Calculated properties

8H-zinc sulphide, Ir substituting for Zn (site 4 of 4), 1 in 24 by r²SCAN+D3(BJ) → calculated widest gap near the Fermi level 0.641 eV, calculated gap between filled and empty levels 0.641 eV; vs experiment: undoped ZnS (8H, P63mc): band gap = 3.83 eV
Al3NiRh2Zr2Hf (Amm2) by DFT-PBEsol (remark: without LO-TO splitting) → highest zone-center phonon 318 cm⁻¹